Computed values

With r²SCAN-D4/SMD//B3LYP-D4, we obtain for the aqueous cleavage of the Si-N bond of SiCl(OH)2-NHSiH3 (a cluster model of nitride with leftover Cl) by water (helped by NH3) (3 further explicit waters, etchant at 1 mol/L, associative path) (remark: this method missed its lab check) a G_rel of the product complex (25 °C, reference: infinitely separated reactants) of -37.7 kJ mol⁻¹.
With PBEsol, we obtain for Ti diffusion along the Σ13 (31-40)[0001] symmetric tilt grain boundary in hcp Ru (remark: the same calculation in r2SCAN missed its lab check; may depend on the cell's width) an activation energy in the easiest direction minus the bulk value of -1.93 eV and a Qgb − Qv + E_seg (minimum over directions, E_seg < 0 for segregation) of -2.81 eV.
Calculations on Pca2₁ ZrO2 with Ge on 3.12% and Ce on 3.12% of the cation sites (stress-free, one quasi-random Zr30GeCeO64 cell) with r²SCAN+rVV10 (remark: not checked against measurements) yield a one third of the trace of the optical dielectric tensor of 5.10.
With r2SCAN, we obtain for a Ga atom (bonded to 4 O at 1.82 to 1.94 Å) in non-crystalline Ga2O3 (defect-free, quenched sample 7) (remark: such values missed their lab check; a learned potential made the glass) a ⁷¹Ga quadrupolar coupling constant C_Q of 15.6 MHz and a quadrupole asymmetry parameter η of 0.24.
Calculations on a surface Al atom (bonded to 3 N, and to C of the adsorbate; level with the adsorbate-free surface's top heavy atom) beside intact adsorbed CF2 on clean AlN(10-10) (coverage 1.08 per nm²) with PBEsol ΔSCF on r²SCAN+rVV10 geometries (remark: its lab check passed, but had no case like this; at best metastable, as a reacted form is lower) yield an Al 2p3/2 binding energy shift relative to the substrate peak of 0.00 eV.
Calculations on the gas-phase abstraction MoHCp(CO)3 + CH3 → MoCp(CO)3 + CH4 with ωB97X-D3(BJ) yield an activation entropy at 298 K and 1 bar relative to the separated reactants on the doublet surface of -117.9 J/(mol K) and a change in zero-point energy on going from the free reactants to the doublet transition state of 3.6 kJ mol⁻¹.
Calculations on an O atom (bonded to 1 In, 1 Ga and 1 Zn; 2.72 Å from the defect) at interstitial H (charge -1; as H on metal; nearest metals Zn at 1.7 Å, Zn at 1.8 Å, Zn at 1.9 Å, Ga at 3.5 Å and In at 3.5 Å) in amorphous InGaZnO_x (In/Ga/Zn molar ratio 2/1/3) with r2SCAN (remark: not checked against measurements; a learned potential made the glass; usually not the lowest form at this charge; includes a lasting rearrangement of the glass; without the cell's charged background, about 0.2 eV higher per unit of positive charge; with the core hole its sign may differ) yield an initial-state chemical shift of the O 1s binding energy from its mean in the defect-free film of -0.20 eV and a change in the atom's initial-state O 1s binding energy on introducing the defect of 0.14 eV.
Calculations on antisite disorder in MoSi2 (space group I4/mmm) (long-range order parameter 0.50, where 1 is ordered and 0 random, begun with parallel moments) with PBEsol (remark: the lattice partly rebuilt itself on relaxing; a cell changed shape, which a film might not allow; relaxed without spin) yield an average local moment magnitude of 0.00 μ_B and a highest absolute value of the atom-resolved magnetic moments mi of 0.00 μ_B.
With HSE06-D3(BJ)//r²SCAN+rVV10, we obtain for the etch step (*N)TiF3 + HCl(g) → *NH + TiClF3(g) (HCl breaking the last Ti-N back bond; once the site has reacted with 2 HF; Ti in place of the reacting Si atom; the site also has a dative bond to *NH; the site also has a dative bond to *NH2) on β-Si3N4(0001) with 6.0 × 10¹⁴ NH2/cm² and 6.0 × 10¹⁴ NH/cm² (1.50 nm² cell) (remark: not checked against measurements; the reference surface relaxed to a lower form) a net energy change from isolated reactants to isolated products of -0.17 eV, an adsorbed product complex energy with respect to the isolated reactants of -0.15 eV and an energy required to desorb the volatile reaction product of -0.02 eV.
With r²SCAN+rVV10, we obtain for the etch step *OH + *OH → *O + H2O(g) (H2O forming from OH and a neighbouring OH; once the site has reacted with 2 HCl) on clean bixbyite In2O3(111) surface (1.78 nm² cell) (remark: not checked against measurements; a better way to the gas may need less; the initial surface may have a lower form) a ΔE_overall (maximum of later-state minus earlier-state energy, incl. desorption) of 2.86 eV.
Calculations on H2O adsorbed on Rh(111) already carrying 3.0 CH2CHCH2 adsorbates per square nanometre (1.01 nm² cell) with rev-vdW-DF2 (remark: this method missed its lab check on clean surfaces) yield an adsorption energy (negative values indicate binding) of -0.34 eV.
With LDA, we obtain for a SnSSe (S-Sn-Se from the bottom) on ZrSe2 bilayer sliding from AbC AbC to AbC BcA stacking (sites lettered from the bottom, anions in capitals, strained to a common lattice) (remark: not checked against measurements; rough, as the gap is nearly or fully closed; the LDA lacks long-range dispersion) an E_bind in the AbC AbC stacking of 14.01 meV Å⁻².